DFT results

Calculations on ordered NaSn0.75Ge0.25P [R3m, no. 160] with HSE06 yield a computed least direct gap of 1.55 eV.
Calculations on B2 ScCo with r2SCAN yield a density of 5.58 g/cm³, a cohesive energy of 4.67 eV/atom and a states at Fermi level of 0.285 per eV per atom.